Calculated properties

Compound	Case	Method	Remark	a_iso(¹¹⁹Sn) [MHz]	Axial component b of the tin-119 hyperfine tensor (A∥ = A_iso + 2b) [MHz]
rutile SnO2	H_i-Ga_Sn complex, charge +1, spin 1/2, about C1 symmetry, nucleus: Sn with 6 O at 2.00 to 2.18 Å, 2.18 Å from the atom with the most spin	HSE06 hybrid DFT	the isotropic part lacks core polarization	113	4.83